Task: estimate the LDA on r²SCAN+rVV10 geometries result for a free-standing (001) film of 6 cation layers cut from θ (C2/m) Al2O3 (indexed on a 11.8 × 2.9 × 5.6 Å cell, 2×1 cell, with 2 H2O taken up on each face per 34 Å² cell) (remark: not checked against measurements).
Answer: energy relative to bulk corundum (α phase, R-3c) and isolated H2O at 0 K 50.0 meV per cation and energy of the crystal that it was cut from relative to the bulk α (corundum, R-3c) phase 127.8 meV per cation